Within PBEsol, RbNaZn₂P₂ (P4mm) is found to have a direction-averaged hole mass mh (harmonic mean) of 0.455 m0, a Voigt–Reuss–Hill shear modulus of 17.12 GPa, a Hill Young's modulus EH of 42.92 GPa, an elastic stiffness coefficient c11 of 90.92 GPa and an elastic stiffness coefficient c12 of 13.14 GPa. Within r2SCAN, MgYNO (P4/mmm) (remark: doubtful) is found to have a direction-averaged hole mass mh (harmonic mean) of 0.367 m0. MgCd₃SeTe₃ (P3m1) was studied in PBEsol+D3(BJ), where its direction-averaged hole mass mh (harmonic mean) equals 0.234 m0, its Voigt–Reuss–Hill shear modulus equals 12.25 GPa, its Hill Young's modulus EH equals 33.80 GPa, its elastic stiffness coefficient c11 equals 64.29 GPa and its elastic stiffness coefficient c12 equals 40.59 GPa. Sn₂GeSe₃ (P3m1) was studied in r2SCAN (remark: doubtful), where its direction-averaged hole mass mh (harmonic mean) equals 0.232 m0. Within r²SCAN+SOC, Tl2CdGeS4 (I-42m) is found to have a direction-averaged hole mass mh (harmonic mean) of 0.767 m0. Within rVV10, YHSe₂ (Pmn2₁) is found to have a direction-averaged hole mass mh (harmonic mean) of 0.559 m0, a Voigt–Reuss–Hill shear modulus of 16.52 GPa, a Hill Young's modulus EH of 41.28 GPa and a ν (Hill average) of 0.249. CaAlInO₄ (P2₁/m) was studied in r²SCAN+D4 (remark: doubtful), where its direction-averaged hole mass mh (harmonic mean) equals 2.159 m0. ScHOSe (P2₁/m) was studied in TASK (remark: doubtful), where its direction-averaged hole mass mh (harmonic mean) equals 0.690 m0.